First-principles data

Calculations on InOTi3 (Cmcm) with DFT-HSE06 yield an average DOS within approximately ±0.4 eV of the Fermi level of 0.405 states/eV per atom.
Calculations on a neutral Zr vacancy (VZr) (next to 2 Ge and 2 P) in GeP2Zr4 (P21/m) (28-site supercell) with DFT-PBEsol yield an average DOS within approximately ±0.4 eV of the Fermi level of 0.547 states/eV per atom.
With DFT-HSE06, we obtain for a neutral Pt-on-Sn antisite (PtSn) in Pt4Sn (C2/c) (30-site supercell) an average DOS within approximately ±0.4 eV of the Fermi level of 0.513 states/eV per atom.
Calculations on substitutional Sn on the Al site (SnAl) in Al4LaRhSi2 (P4/mmm) (1 out of 16) with DFT-r2SCAN yield an average DOS within approximately ±0.4 eV of the Fermi level of 0.280 states/eV per atom.
Calculations on nickel(II) aluminate (NiAl2O4) (I41/amd) with LDA+SOC yield an average DOS within approximately ±0.4 eV of the Fermi level of 0.447 states/eV per atom, a largest local spin magnetic moment μ_spin of 1.532 μB and a largest single-atom μ_orb (magnitude) of 0.260 μB.
With optB88-vdW, we obtain for MgMn2Rh3 (P4/mmm) an average DOS within approximately ±0.4 eV of the Fermi level of 0.825 states/eV per atom, a spin polarization ratio near the Fermi energy of 62.34 % and a largest local spin magnetic moment μ_spin of 3.291 μB.
Calculations on a neutral S vacancy (VS) in AsS2Y3 (Immm) (30-site supercell) with HISS yield an average DOS within approximately ±0.4 eV of the Fermi level of 0.326 states/eV per atom.
Calculations on CuPt6W (P4/mmm) with OFR2 yield an average DOS within approximately ±0.4 eV of the Fermi level of 0.721 states/eV per atom.
Calculations on Ga15LiNb20 (Amm2) with DFT-HSE06 yield an average DOS within approximately ±0.4 eV of the Fermi level of 0.384 states/eV per atom.
With DFT-r2SCAN, we obtain for substitutional Zn on the Pd site (ZnPd) (site 3 of 3) in Co4Ni3Pd3 (P3m1) (with 11.1% zinc) an average DOS within approximately ±0.4 eV of the Fermi level of 0.968 states/eV per atom, a spin polarization ratio near the Fermi energy of -68.91 % and a largest local spin magnetic moment μ_spin of 2.095 μB.
Calculations on Ag7Pt (Fm-3m) with HSE12s yield an average DOS within approximately ±0.4 eV of the Fermi level of 0.202 states/eV per atom.
Calculations on a neutral Ti vacancy in TiRu4Al3 (I4/mmm) (32-atom cell) with r2SCAN+rVV10 yield an average DOS within approximately ±0.4 eV of the Fermi level of 0.816 states/eV per atom.
With rVV10, we obtain for W substituting for Pt in PtTe (R-3m) (1 in 14) an average DOS within approximately ±0.4 eV of the Fermi level of 0.507 states/eV per atom.
Calculations on Se substituting for Bi in a sheet of CuZnBi (1 in 8) with DFT-PBEsol (remark: doubtful) yield an average DOS within approximately ±0.4 eV of the Fermi level of 0.257 states/eV per atom.
With HSEsol, we obtain for CdPt10SbSi2 (I4/mmm) an average DOS within approximately ±0.4 eV of the Fermi level of 0.204 states/eV per atom, a highest Γ-point phonon frequency of the simulation cell of 389.2 1/cm and a ΔH_mix relative to Pt5CdSi (P4/mmm) and Pt5SbSi (P4/mmm) of -55.16 meV per atom.
With DFT-PBEsol, we obtain for AlCoCr2Y2 (C2/m) an average DOS within approximately ±0.4 eV of the Fermi level of 1.233 states/eV per atom.
With DFT-PBEsol, we obtain for neutral interstitial Si (Si_i) in neptunium disilicide (NpSi2) (C2/c) (24-site supercell) an average DOS within approximately ±0.4 eV of the Fermi level of 1.733 states/eV per atom, a spin polarization ratio near the Fermi energy of 3.29 %, a net spin magnetization integrated over the cell of 0.653 μB and a largest local spin magnetic moment μ_spin of 3.337 μB.
Calculations on a neutral Se-on-Ta antisite in TaNb2WSe8 (Pmm2) (48-atom cell) with r2SCAN+SOC yield an average DOS within approximately ±0.4 eV of the Fermi level of 0.441 states/eV per atom.
Calculations on HfNbRh6 (P4/mmm) with HISS yield an average DOS within approximately ±0.4 eV of the Fermi level of 0.400 states/eV per atom.
With DFT-PBEsol, we obtain for L12 FePd3 (remark: doubtful: the average over energy may be far from the value at the Fermi level itself, and can even change the other way) an average DOS within approximately ±0.4 eV of the Fermi level of 1.027 states/eV per atom and a spin polarization ratio near the Fermi energy of -49.30 %.
With DFT-r2SCAN, we obtain for Te substituting for S in Cu3AsS4 (P-43m) (1 in 16) an average DOS within approximately ±0.4 eV of the Fermi level of 0.371 states/eV per atom.
With rVV10, we obtain for Cu3Nb12Pb (Fm-3) an average DOS within approximately ±0.4 eV of the Fermi level of 1.277 states/eV per atom and a ΔH_mix relative to Nb3Cu (Pm-3n) and Nb3Pb (Pm-3n) of 30.63 meV per atom.
Calculations on a neutral Ga vacancy (VGa) in Al2Fe5Ga (I4/mmm) (32-site supercell) with DFT-r2SCAN (remark: doubtful: it relaxed to a cell whose proportions differ from the given one's by over 8%) yield an average DOS within approximately ±0.4 eV of the Fermi level of 0.652 states/eV per atom, a spin polarization ratio near the Fermi energy of -45.29 %, a net spin magnetization integrated over the cell of 49.09 μB and a largest local spin magnetic moment μ_spin of 2.783 μB.
Calculations on CoFe2Mn2 (Cm) with HISS yield an average DOS within approximately ±0.4 eV of the Fermi level of 0.626 states/eV per atom.
Calculations on a neutral Sr vacancy (VSr) in Ga6RhSr (P4/mmm) (32-site supercell) with DFT-PBEsol yield an average DOS within approximately ±0.4 eV of the Fermi level of 0.380 states/eV per atom.
With DFT-HSE06, we obtain for Ag substituting for Cu in SrCu2O3 (Cmmm) (1 in 12) an average DOS within approximately ±0.4 eV of the Fermi level of 0.227 states/eV per atom.
Calculations on S4Se3SiY8 (R-3m) with DFT-r2SCAN yield an average DOS within approximately ±0.4 eV of the Fermi level of 0.359 states/eV per atom.
Calculations on substitutional Ga on the Si site (GaSi) in HfNi4Si2 (P42/mnm) (1 out of 8) with DFT-HSE06 yield an average DOS within approximately ±0.4 eV of the Fermi level of 0.503 states/eV per atom.
With DFT-r2SCAN, we obtain for Ag4Al8Y (C2/m) an average DOS within approximately ±0.4 eV of the Fermi level of 0.275 states/eV per atom.
With DFT-r2SCAN, we obtain for Nb9Ni2Pt16 (C2/m) (two solute atoms far from each other) an average DOS within approximately ±0.4 eV of the Fermi level of 0.561 states/eV per atom and a pair binding energy (negative = bound) of 0.004 eV.
With DFT-HSE06, we obtain for ordered BaIn3.5Al0.5 (C222) an average DOS within approximately ±0.4 eV of the Fermi level of 0.244 states/eV per atom.
With DFT (LDA), we obtain for Be substituting for Pd (next to 2 Pd and 8 Ti) in Ti3Pd5 (P4/mmm) (20% Be) an average DOS within approximately ±0.4 eV of the Fermi level of 0.539 states/eV per atom.